With HSE06 hybrid DFT, we obtain for CdP2O6 in Pbca a calculated VBM–CBM gap of 6.1 eV.
With r2SCAN meta-GGA, we obtain for TiAu₄Zn₅ in P4/mmm a calculated VBM–CBM gap of 0.0 eV.